First-principles data

crystal & symmetry & case & method & lowest zone-center optical phonon frequency (negative if imaginary) [cm⁻¹] \\
\hline
Ba2HfS2Se2 & I4/mmm & +1.2% biaxial strain in the (001) plane & DFT-HSE06 & 54.40 \\